Calculated properties

formula, symmetry, theory, result
Pt5SiBi, P4/mmm, DFT (r2SCAN), calculated electronic band gap 0.00 eV
nickel palladium oxide Ni2Pd3O8, C2/m, hybrid DFT (HSE06), calculated electronic band gap 2.43 eV
calcium bismuth oxide CaBiO3, C2/c, r²SCAN shifted to the HSE06 gap, calculated excess of the optical onset over the energy gap 0.40 eV; photon energy hν at the 10 per micron onset of direct absorption 2.32 eV; direct contribution to the absorption coefficient at 589 nm 0.034 per μm; ideal PCE at 0.5 μm absorber thickness (direct transitions only) 14.2 %
SrMnO2I, Cmcm, r²SCAN+U, electron effective mass along the c axis 0.89 m0; a-axis electron effective mass 30 m0
AlNpO3, R-3c, r²SCAN+U, total magnetic moment per atom 0.00 Bohr magnetons per atom
cubic barium metaplumbate, -, DFT (r2SCAN), occupation n_5p per Ba atom 5.9; centre of gravity of the occupied Ba 5p states with respect to the Fermi energy -10.77 eV; occupation n_6s per Pb atom 0.9; centre of gravity of the occupied Pb 6s states with respect to the Fermi energy -6.95 eV; occupation n_6p per Pb atom 0.9; centre of gravity of the occupied Pb 6p states with respect to the Fermi energy -3.28 eV
barium indium oxide Ba3In4O9, R32, r²SCAN shifted to the HSE06 gap, zero-frequency electronic refractive index 2.01; ε_inf 4.04; RI at 589 nm 2.07; long-wavelength birefringence 0.052; optical anisotropy Δn (589 nm) 0.055; Abbe value 23
calcium phosphide CaP2, P2_1/c, DFT (r2SCAN), calculated electronic band gap 1.09 eV